At the HSE06 hybrid DFT level, N on O's site next to Sn on In's site in InGaZnO4 (space group P2/m) (an ordered alloy) (remark: N_O–Sn_In(+5) may not be converged) shows a transition level ε(5+/+) measured from the VBM of 0.88 eV and a transition level ε(5+/+) measured down from the CBM of 2.10 eV. According to HSE06 hybrid DFT, the hydrogen interstitial in aluminum selenide (Al2Se3) (space group Cc, No. 9) has a transition level ε(+/-) measured from the VBM of 1.44 eV and a transition level ε(+/-) measured down from the CBM of 1.45 eV. According to r²SCAN+rVV10 with HSE06 band edges, the hydrogen interstitial in InCd2AgS4 (space group I-42m, No. 121) (remark: further charges may be stable) has a transition level ε(+/-) measured from the VBM of 1.70 eV and a transition level ε(+/-) measured down from the CBM of 0.06 eV. At the HSE06 hybrid DFT level, an arsenic vacancy defect in Al3AgAs2Se2 (space group P-4m2, No. 115) (remark: further charges may be stable) shows a transition level ε(+/-) measured from the VBM of 1.10 eV, a transition level ε(+/-) measured down from the CBM of 0.96 eV, a transition level ε(-/3-) measured from the VBM of 2.02 eV and a transition level ε(-/3-) measured down from the CBM of 0.04 eV. According to HSE06 hybrid DFT, an oxygen dopant on a phosphorus site in BeK4P2 (space group R-3m, No. 166) has a transition level ε(+/0) measured from the VBM of 1.63 eV and a transition level ε(+/0) measured down from the CBM of 0.26 eV. At the r²SCAN with HSE06 band edges level, an oxygen vacancy defect in Li4SeO5 (space group C2/c, No. 15) (on the 8f position with (x, y, z) = (0.18, 0.33, 0.66)) (remark: further charges may be stable) shows a transition level ε(2+/+) measured from the VBM of 2.20 eV, a transition level ε(2+/+) measured down from the CBM of 2.61 eV, a transition level ε(+/0) measured from the VBM of 2.38 eV and a transition level ε(+/0) measured down from the CBM of 2.43 eV. According to HSE06 hybrid DFT, Mo on V's site in K3VO3S (space group P21/m) (remark: further charges may be stable) has a transition level ε(+/0) measured from the VBM of 2.89 eV and a transition level ε(+/0) measured down from the CBM of 1.44 eV. According to HSE06 hybrid DFT, antimony on the scandium site in ScCuSb2S5 (space group Cmc21, No. 36) (remark: further charges may be stable) has a transition level ε(2+/0) measured from the VBM of 0.25 eV and a transition level ε(2+/0) measured down from the CBM of 1.32 eV. At the r²SCAN+rVV10 with HSE06 band edges level, selenium on the indium site in InBiSe3 (space group R3m, No. 160) shows a transition level ε(+/-) measured from the VBM of 0.59 eV and a transition level ε(+/-) measured down from the CBM of 0.63 eV. According to r²SCAN+rVV10 with HSE06 band edges, a barium dopant on a potassium site in DyKS2 (space group R-3m, No. 166) (remark: 4f levels left out) has a transition level ε(+/0) measured from the VBM of 3.15 eV and a transition level ε(+/0) measured down from the CBM of 0.06 eV. At the PBE0 level, an oxygen vacancy defect neighboring a nitrogen dopant on an oxygen site in monoclinic zirconium dioxide (remark: N_O–v_O(+6) may not be converged) shows a transition level ε(6+/4+) measured from the VBM of 1.66 eV. At the HSE06 hybrid DFT level, F on S's site in TiS2 (space group R-3m) shows a transition level ε(+/0) measured from the VBM of 0.66 eV and a transition level ε(+/0) measured down from the CBM of 0.00 eV.